Computed values

CeAsSb [P4/nmm] by PET-OMat-S (machine-learned potential) -> polycrystalline shear modulus in the Voigt-Reuss-Hill approximation 42.39 GPa, Hill-averaged Young's modulus 106.0 GPa, C11 133.4 GPa, C12 68.30 GPa, C13 36.16 GPa, C33 103.4 GPa